crystal  symmetry  theory  enthalpy of formation [eV atom⁻¹]
Na2MnGe2Se6  I4/mcm, #140  GGA-PBEsol  -0.52